DFT results

Rb3KCl4F4 (Amm2, #38) by WC (remark: doubtful: it includes the strain energy of another functional's geometry) => energy of mixing from RbClF and KClF in the I4/mmm structure 3.448 meV/atom